reaction [FeCl2(H2O)4]⁺ ⇌ [FeCl2(OH)(H2O)2] + H2O + H⁺ in aqueous solution / r²SCAN-D4/SMD//B3LYP-D4 with no outer waters and a literature proton hydration energy (remark: the same calculation in ωB97M-V/SMD missed its lab check; the method's mean absolute error on like measurements is 4.0 log units) / ionisation constant pKa at 25 °C 0.0
rhombohedral Al2O3 (alumina) (space group R-3c, no. 167), corundum prototype, Strukturbericht D5_1 / PBEsol / length of lattice vector a 4.775 angstrom / lattice parameter c 13.016 angstrom; vs observed: a = 4.76 Å (α, powder, X-ray diffraction)
interstitial Sb in amorphous Si2N2O, net charge -1, Fermi energy at midgap, cell average over ground-state sites / HSE06 on r²SCAN geometries (remark: not checked against measurements; a learned potential made the glass; the guest binds to a flaw of the glass in some cells; the glass settled further in some cells) / solution energy relative to a free antimony atom 0.70 eV
amorphous SiO2 with 4.1 OH per nm², trimethoxy(propyl)silane adsorbed, 1.45 nm² cell, gas at 10 Pa / transition-state theory on ωB97M-V//r²SCAN+rVV10 (remark: not checked against measurements; one patch of a glass that a learned potential made; the slab has a lower form) / lg θ_eq for molecular adsorption at 250 °C, with no reactions considered -3.2
gas-phase reaction Ba(NEtMe)2 → Ba(NEtMe) + NEtMe / a collision-limit estimate on PBE0-D3(BJ) (remark: not checked against measurements) / upper-limit estimate of log10(k_∞ / s⁻¹) at T = 200 °C -8.1 / upper-limit estimate of log10(k_∞ / s⁻¹) at T = 300 °C -3.3 / upper-limit estimate of log10(k_∞ / s⁻¹) at T = 400 °C 0.1
a-InGaZnO4 (cooling rate 3 K/ps), Ga atom (bonded to 5 O; 2.29 Å from the defect) at an O vacancy holding one H (charge +1; as H on metal; the missing O was bonded to 2 Ga and 2 Zn; nearest metals Zn at 1.6 Å, Zn at 2.2 Å, Ga at 2.3 Å, Ga at 2.6 Å and Ga at 3.5 Å) / r2SCAN (remark: such values missed their lab check; a learned potential made the glass) / ⁷¹Ga quadrupolar coupling constant C_Q -14.7 MHz / η (EFG) 0.58
Al(CH3)3F surface species on an Al3Ta(110) slab with aluminum termination / r²SCAN+rVV10//rev-vdW-DF2 (remark: the same calculation in rev-vdW-DF2 missed its lab check) / reaction energy to form it from solid aluminum and gaseous CH4, HF and H2 -0.79 eV
macedonite (lead titanate), C(Ti) center / r²SCAN with HSE06 band edges (remark: a charge may not be stable; the host's gap is unsure; the carriers probably lie mostly on the host's atoms) / transition level (2+/0) above E_v 0.11 eV / transition level (2+/0) below E_c 2.95 eV
NiAs-type platinum monobismuthide, (0001) single crystal, in-plane transport perpendicular to [11-20], fully diffuse surface scattering (p = 0) / r²SCAN + a Boltzmann size-effect model (remark: not checked against measurements; its bulk resistivity comes from a calculation that missed its lab check) / resistivity at 295 K for a film thickness of 5 nm 20.4 uOhm cm / resistivity at 295 K for a film thickness of 10 nm 15.5 uOhm cm / resistivity at 295 K for a film thickness of 20 nm 12.8 uOhm cm
the gas-phase dissociation IrCl(CO) → Ir(CO) + Cl / CCSD(T)//ωB97X-D3(BJ) (remark: not checked against measurements) / bond dissociation energy (BDE) at 0 K 3.29 eV
WF2/W(110) adsorption system / RPBE//rev-vdW-DF2 (remark: the same calculation in rev-vdW-DF2 missed its lab check) / ΔE_f (vs. W(s), HF(g), H2(g)) -1.44 eV
pair of neutral Xe and Ba atoms in vacuum, lowest state found, E(AB) − E(A) − E(B) / scalar-relativistic r²SCAN (remark: not checked against measurements) / two-body interaction energy at 0.35 Å separation 10633.9 eV / two-body interaction energy at 0.4 Å separation 7366.4 eV / two-body interaction energy at 0.45 Å separation 5270.8 eV / two-body interaction energy at 0.5 Å separation 3833.9 eV / two-body interaction energy at 0.6 Å separation 2105.4 eV / two-body interaction energy at 0.7 Å separation 1284.3 eV
the transition state of the gas-phase abstraction PtCl2(CO)2 + H → PtCl(CO)2 + HCl, doublet path / ωB97X-D3(BJ) / length of the breaking Pt–Cl bond 2.72 angstrom / Mayer bond order (MBO) of the Pt–Cl bond being broken 0.36 / forming H–Cl bond length 1.74 angstrom / H–Cl Mayer bond order (forming bond) 0.32
bare (0001) face of ruthenium, reaction Hf(OtBu)4 → Hf(OtBu)3* + OtBu* (Hf(OtBu)4 = tetrakis(tert-butoxo)hafnium) at a full inhibitor layer of trimethoxy(propyl)silane (bound by Si(nPr)(OMe)3 → SiC6H15O3* + ½ H2; 1.9 per nm²), less one molecule per cell,, 1.57 nm² of surface per supercell / rev-vdW-DF2//r²SCAN+rVV10 (remark: not checked against measurements) / E_TS − E(separated reactants) 1.47 eV / ΔE‡ (from the adsorbed state) 2.48 eV / inhibitor-induced shift in transition-state energy (inhibited minus uninhibited surface, each at its best site) 3.13 eV / reaction energy from the separated reactants to the adsorbed products 0.47 eV
O vacancy near the amorphous HfO2/amorphous SiO2 interface, 5.5 Å into the amorphous HfO2 from interface 1, total charge +1, reaction: H in the O vacancy → the vacancy + H on a nearby anion / HSE06 + transition-state theory with a kT/h prefactor (remark: one path at one site in one model; not checked against measurements) / common logarithm of the forward rate coefficient in s⁻¹, with zero-point correction, at 125 °C -22.4 / common logarithm of the forward rate coefficient in s⁻¹, with zero-point correction, at 400 °C -7.7
β-silicon nitride (space group P63/m, no. 176), (O(i)–O(i)) defect complex, charge -1, spin 1/2, about C1 symmetry, nucleus: Si with 4 N at 1.72 to 1.74 Å, 2.61 Å from the atom with the most spin / r²SCAN on HSE06 geometries (remark: the isotropic part lacks core polarization) / A_iso(²⁹Si) -57.8 MHz / axial component b of the ²⁹Si hyperfine tensor (A∥ = a + 2b) -5.04 MHz